When Cd3HgS4 in P-43m is calculated with mTASK, the computed band gap E_g is 2.12 eV.
When HfGeN2O in I4mm, tetragonal is calculated with DFT-PBEsol (remark: without LO-TO splitting), the highest-frequency Γ mode without LO–TO splitting is 863 cm-1.